DFT-HSE06 predicts that RuWNb₂C₄ in P3m1 has a calculated energy band gap of 0.00 eV.

evGW0@r2SCAN gives Ga₄Ca₂SO₇ in R3m a calculated energy band gap of 4.15 eV.

DFT (LDA) predicts that LuAlCO in R-3m (on the lattice of ScAlCO) has a calculated energy band gap of 0.21 eV.

DFT-HSE06 gives CuW₂Ta₃ in P4/mmm a calculated energy band gap of 0.00 eV.

HSE06+D3(BJ) gives Hf2PtSe3Te3 in Cm (-3% uniaxial strain along [010]) a calculated energy band gap of 0.54 eV.

evGW0@r2SCAN gives Sr₃GeO₄ in Amm2 a calculated energy band gap of 3.57 eV.

HISS gives BeMgSi₂As₄ in I4̄ a calculated energy band gap of 2.06 eV.

DFT-HSE06 gives RaLi₄Sb₂ in R3̄m (+1% biaxial strain in the (0001) plane, other dimensions held) a calculated energy band gap of 1.08 eV.

DFT-HSE06 gives Mg2Sb2O7 in C2/m a calculated energy band gap of 4.23 eV.

CAM-B3LYP gives wurtzite beryllium oxide in P6₃mc a calculated energy band gap of 13.10 eV. In experiments on it, the band gap is 10.6 eV.

DSH predicts that magnesium sulfide in P6₃/mmc (on the lattice of MgSe) has a calculated energy band gap of 4.03 eV.

DFT-PBEsol predicts that SnGeSe4 in C2 (-2% uniaxial strain along [100]) has a calculated energy band gap of 1.11 eV.

PBEsol+DMFT predicts that HfZrCoNi in Amm2 (-1% biaxial strain in the (001) plane) has a calculated energy band gap of 0.00 eV.

r2SCAN-L gives Ru₄As₆BiP in Cm a calculated energy band gap of 0.33 eV.

HISS+SOC predicts that NiSnSb in R-3m has a calculated energy band gap of 0.00 eV.

rev-vdW-DF2 predicts that PtSr₄ in P2/m has a calculated energy band gap of 0.00 eV.

LDA (VWN) gives InAuZr in F4̄3m (-0.75% biaxial strain in the (111) plane) a calculated energy band gap of 0.45 eV.

optB88-vdW gives BaNa₄P₂ in R3̄m (on the lattice of Na4RaP2) a calculated energy band gap of 0.84 eV.

DFT-PBEsol predicts that KC in P-62m has a calculated energy band gap of 3.50 eV.

DFT-PBEsol gives BaHfP2O8 in P-3m1 (+1.5% biaxial strain in the (0001) plane, other dimensions held) a calculated energy band gap of 4.28 eV.

GW (G₀W₀@PBEsol) gives Fe2AlSi in P4/mmm a calculated energy band gap of 0.00 eV.

rev-vdW-DF2 gives ordered YSi₀.₇₅Ge₁.₂₅ in C2 a calculated energy band gap of 0.00 eV.

DFT-r2SCAN predicts that Ga₅Rh₄Ru in P4/mmm has a calculated energy band gap of 0.00 eV.

DFT (LDA) gives ordered MgHf₀.₅Zr₀.₅Au₂ in P4/mmm (on the lattice of Mg2HfZrRh4) a calculated energy band gap of 0.00 eV.